Task: estimate the DFT (PBE) result for CrFeHgZn (space group P4mm, #99) (at p = 4 GPa) (remark: not the ground state).
Answer: net spin moment 1.4 μ_B/atom

Q: What does DFT (PBEsol) give for MgO4Y2 (space group I4/mmm, #139) (at p = 8 GPa)?
A: The volume is 11 Å^3/atom.

Task: estimate the rev-vdW-DF2 result for S2V (space group P63mc, #186) (at the lattice parameters of SnS2).
Answer: mean distance to the closest neighbouring atom 2.463 Å and ⟨dNN⟩ (V site, 6-fold coordination) 2.463 Å

Task: estimate the PBE+D3(BJ) result for Al2MgO6Si (space group P-3m1, #164) (ε_biax = -1.5% in the (0001) plane).
Answer: conduction-band effective mass 0.48 m_e